r2SCAN with HSE06 band edges run on c-Zr3N4 [I-43d], Nb on Zr's site, in equilibrium with the phases into which the crystal would decompose finished: energy of defect formation with the Fermi level at the gap centre = 0.09 eV
r2SCAN meta-GGA run on MoPd9Au2 intermetallic [P4/mmm] finished: magnitude of CQ(Au) = 37.8 MHz, highest ν_NQR(Au) = 18.9 MHz
r2SCAN+U+rVV10 run on RbKCoCl4 [P21/m] finished: mean-field ordering temperature = 2.9 K
r2SCAN+rVV10 run on Hg2SnCl2 [R-3m] finished: principal EFG component Vzz at the Hg site = -2.38 ×10²¹ V/m², η of the EFG at Hg = 0.00, magnitude of CQ(Hg) = 22.3 MHz, highest ν_NQR(Hg) = 11.2 MHz